First-principles data

When tetragonal Zr12In3Al (P4/mmm) is calculated with DFT (r2SCAN), the intraband plasma frequency is 3.31 eV, the RMS Fermi velocity is 3.67 ×10⁵ m/s, the interconnect figure of merit ρλ is 17.1 ×10⁻¹⁶ Ω m², the smallest principal plasma frequency is 3.17 eV, the largest principal plasma frequency is 3.37 eV and the product of resistivity and electron mean free path along the most favourable axis is 16.3 ×10⁻¹⁶ Ω m². When orthorhombic Ca3Pd6Bi5 (Immm) is calculated with DFT (r2SCAN), the intraband plasma frequency is 3.47 eV, the RMS Fermi velocity is 5.04 ×10⁵ m/s, the interconnect figure of merit ρλ is 21.9 ×10⁻¹⁶ Ω m², the smallest principal plasma frequency is 3.13 eV, the largest principal plasma frequency is 3.87 eV and the product of resistivity and electron mean free path along the most favourable axis is 17.3 ×10⁻¹⁶ Ω m².